Q: What does rev-vdW-DF2 on r2SCAN+rVV10 geometries give for the reaction Si-N + HBr → Si-Br + H-N of one molecule with one Si-N bond in amorphous SiBCN with 8 at.% H (Si₂₈B₂₄N₅₄C₈H₁₀ model) (minimum from a search over such bonds) (remark: barely checked against measurements; the glass is a bond-switching model; this glass's gap and easiest reactions may be those of defects; probably about 0.2 eV too low, to judge by coupled cluster on molecules; the molecule may have easier ways to react; may be too high, as the bonds picked for it gave no value; the attacked bond doesn't fully break)?
A: The transition-state energy (relative to the free gas and the empty glass) is 6.38 eV.

Task: estimate the ωB97M-V//r2SCAN+rVV10 with a CCSD(T) cluster correction result for the etch step (*O)SiF3 + Cl(g) → *O• + SiClF3(g) (Cl• breaking the last Si-O back bond, from the Si side; once the site has reacted with 1 HF) on amorphous SiO₂ film surface carrying 4.1 fluorine atoms per nm² (initial Si site coordination: 3 F at 1.56/1.56/1.57 Å + 1 O at 1.60 Å, A_cell = 1.45 nm²) (remark: this method missed its lab check on barriers; one patch of a glass that a learned potential made; one site of one small amorphous model; semilocal DFT tends to lower or remove radicals' barriers; the surface is metastable, as it has a lower form; without the halogen atom's spin-orbit coupling).
Answer: transition-state energy (relative to the separated reactants) 1.41 eV

Task: estimate the HSE06-D3(BJ)//r2SCAN+rVV10 result for the etch step (*Si)(*SiH)2Si• + FNO(g) → (*Si)(*SiH)2SiF + NO(g) (the dangling bond taking F from FNO) on Si(110), with one H on each top Si atom (1.25 nm² cell) (remark: this method missed its lab check on barriers; other bonds change too; semilocal DFT tends to lower or remove radicals' barriers).
Answer: transition-state energy (relative to the separated reactants) -0.97 eV

Task: estimate the r2SCAN on r2SCAN+rVV10 geometries result for the reaction Ga-O + CH3OH → Ga-OCH3 + H-O of one molecule with one Ga-O bond in amorphous InGaZnO4 (at one 1.84 Å bond picked for a low product, with the attacked Ga bonded to 4 O, and the leaving O to 2 Ga and 1 Zn at angles of 111° and 123° to the bond) (remark: barely checked against measurements; a learned potential made the glass; other bonds change too; probably about 0.2 eV too low, to judge by coupled cluster on molecules; the search is unsure in glasses with a metal).
Answer: transition-state energy (relative to the free gas and the empty glass) 1.69 eV

Q: What does r2SCAN+rVV10 give for the reaction Si-H + HBr → Si-Br + H2 of one molecule with one Si-H bond in a-SiCN:H with 21 at.% H (modeled as Si₄₆N₃₂C₂₆H₂₈) (minimum from a search over such bonds) (remark: barely checked against measurements; the glass is a bond-switching model; this glass's gap and easiest reactions may be those of defects; probably about 0.2 eV too low, to judge by coupled cluster on molecules; the molecule may have easier ways to react)?
A: The transition-state energy (relative to the free gas and the empty glass) is 0.03 eV.

Q: What does r2SCAN on r2SCAN+rVV10 geometries give for the reaction Si-OH + H2S → Si-SH + H2O of one molecule with one Si-OH bond in amorphous SiO2 with one OH group to six Si (modelled as Si36O75H6) (at one 1.61 Å bond picked as typical, with the attacked Si bonded to 4 O, and the leaving O to 1 H and 1 Si at an angle of 117° to the bond) (remark: barely checked against measurements; the glass is a bond-switching model; probably about 0.2 eV too low, to judge by coupled cluster on molecules; the highest of 2 saddles; a higher saddle may lie on the way)?
A: The transition-state energy (relative to the free gas and the empty glass) is 1.92 eV and the activation barrier (from the molecule's lowest state beside the bond) is 1.84 eV.

Task: estimate the rev-vdW-DF2 on r2SCAN+rVV10 geometries result for the reaction Sn-O + NH3 → Sn-NH2 + H-O of one molecule with one Sn-O bond in non-crystalline ZnSnO₃ (at one typical 2.06 Å bond of the attacked SnO6 unit, leaving-group O attached to 2 Zn and 2 Sn, its other bonds at 91°, 98° and 104° to this one) (remark: barely checked against measurements; a learned potential made the glass; other bonds change too; probably about 0.2 eV too low, to judge by coupled cluster on molecules; the search is unsure in glasses with a metal; the attacked bond doesn't fully break; includes a lasting rearrangement of the glass).
Answer: transition-state energy (relative to the free gas and the empty glass) 2.38 eV

Task: estimate the PBE0-D3(BJ) on r2SCAN+rVV10 geometries result for the reaction Si-C + HCl → Si-Cl + H-C of one molecule with one Si-C bond in amorphous hydrogenated silicon carbide (a-SiC:H) containing 42 at.% hydrogen (Si₄₀C₄₄H₆₀ model) (at one typical 1.92 Å bond of the attacked SiC4 unit, leaving-group C attached to 2 H and 2 Si, its other bonds at 103°, 109° and 120° to this one) (remark: barely checked against measurements; the glass is a bond-switching model; probably about 0.2 eV too low, to judge by coupled cluster on molecules).
Answer: transition-state energy (relative to the free gas and the empty glass) 2.62 eV and activation barrier (from the molecule's lowest state beside the bond) 0.47 eV

Task: estimate the rev-vdW-DF2 on r2SCAN+rVV10 geometries result for the reaction Si-O + H2 → Si-H + H-O of one molecule with one Si-O bond in non-crystalline ZrSiO₄ (for one 1.59 Å Si–O bond chosen for a low-energy transition state, attacked Si bonded to 4 O, leaving O bonded to 1 Si and 1 Zr with a bond angle of 126°) (remark: barely checked against measurements; a learned potential made the glass; other bonds change too; probably about 0.2 eV too low, to judge by coupled cluster on molecules; the search is unsure in glasses with a metal; the highest of 2 saddles; the attacked bond doesn't fully break).
Answer: transition-state energy (relative to the free gas and the empty glass) 1.37 eV and activation barrier (from the molecule's lowest state beside the bond) 1.19 eV

Task: estimate the PBE0-D3(BJ) on r2SCAN+rVV10 geometries result for the reaction Si-CH3 + H2S → Si-SH + CH4 of one molecule with one Si-CH3 bond in porous OSG (SiCOH) network of composition Si₂₇C₁₈O₄₅H₅₄ with three Si atoms for every two methyl groups (at one 1.84 Å Si–C linkage selected for a low-energy saddle point, target Si bonded to 3 O and 1 C, leaving C to 3 H and 1 Si, with Si–C–X angles of 111°, 111° and 111°) (remark: barely checked against measurements; the glass is a bond-switching model; probably about 0.2 eV too low, to judge by coupled cluster on molecules).
Answer: transition-state energy (relative to the free gas and the empty glass) 2.13 eV and activation barrier (from the molecule's lowest state beside the bond) 2.56 eV

Task: estimate the rev-vdW-DF2 on r2SCAN+rVV10 geometries result for the reaction Si-O + CH3OH → Si-OCH3 + H-O of one molecule with one Si-O bond in carbon-doped oxide (SiCOH) with one CH3 for every three Si (amorphous Si₃₀C₁₀O₅₅H₃₀ model) (a single typical 1.62 Å bond between the attacked Si (bound to 4 O) and the leaving O (bound to 2 Si, bond angle 136°)) (remark: barely checked against measurements; the glass is a bond-switching model; probably about 0.2 eV too low, to judge by coupled cluster on molecules; the highest of 2 saddles).
Answer: transition-state energy (relative to the free gas and the empty glass) 1.44 eV and activation barrier (from the molecule's lowest state beside the bond) 1.37 eV

Task: estimate the r2SCAN on r2SCAN+rVV10 geometries result for the reaction Si-Si + HBr → Si-Br + H-Si of one molecule with one Si-Si bond in amorphous Si₄₀O₇₀ (SiOₓ, x = 1.75) (at one representative 2.35 Å bond, attacked Si coordinated to 3 O and 1 Si, leaving Si coordinated to 3 O and 1 Si at 106°, 109° and 117° to that bond) (remark: barely checked against measurements; the glass is a bond-switching model; other bonds change too; probably about 0.2 eV too low, to judge by coupled cluster on molecules).
Answer: transition-state energy (relative to the free gas and the empty glass) 2.10 eV and activation barrier (from the molecule's lowest state beside the bond) 1.93 eV

Q: What does rev-vdW-DF2//r2SCAN+rVV10 give for the ligand transfer O* + NbCl5 → O-NbCl4* + Cl*, which hands Cl to a top Al atom (originally bonded to 3 O) on a-Al₂O₃ surface, no adsorbates (1.11 nm^2 surface supercell) (remark: not checked against measurements; a higher saddle may lie on the way; one patch of a glass that a learned potential made)?
A: The transition-state energy (relative to the separated reactants) is -1.69 eV and the reverse barrier is 0.37 eV.

Q: What does r2SCAN on r2SCAN+rVV10 geometries give for the reaction Si-H + HCl → Si-Cl + H2 of one molecule with one Si-H bond in hydrogenated amorphous silicon, with 10% H (modelled as H12Si108) (mean over 3 typical bonds) (remark: barely checked against measurements; a learned potential made the glass; some cells of the glass have a lower form; probably about 0.2 eV too low, to judge by coupled cluster on molecules)?
A: The transition-state energy (relative to the free gas and the empty glass) is 1.59 eV.

Q: What does rev-vdW-DF2 on r2SCAN+rVV10 geometries give for the reaction Si-O + H2 → Si-H + H-O of one molecule with one Si-O bond in non-crystalline MgSiO₃ (at one typical 1.63 Å bond of the attacked SiO4 unit, leaving O shared by 1 Si and 2 Mg, its other bonds at 117° and 125° to this one) (remark: barely checked against measurements; a learned potential made the glass; other bonds change too; probably about 0.2 eV too low, to judge by coupled cluster on molecules; the search is unsure in glasses with a metal; the highest of 3 saddles; a higher saddle may lie on the way)?
A: The transition-state energy (relative to the free gas and the empty glass) is 2.43 eV.

Task: estimate the PBE0-D3(BJ) on r2SCAN+rVV10 geometries result for the reaction Al-O + CH3OH → Al-OCH3 + H-O of one molecule with one Al-O bond in non-crystalline LaAlO₃ (at one 1.78 Å bond picked for a low transition state and for a low product, with the attacked Al bonded to 4 O, and the leaving O to 3 Al and 1 La at angles of 91°, 92° and 175° to the bond) (remark: barely checked against measurements; a learned potential made the glass; other bonds change too; probably about 0.2 eV too low, to judge by coupled cluster on molecules; the search is unsure in glasses with a metal; the attacked bond doesn't fully break).
Answer: transition-state energy (relative to the free gas and the empty glass) 0.43 eV and activation barrier (from the molecule's lowest state beside the bond) 0.41 eV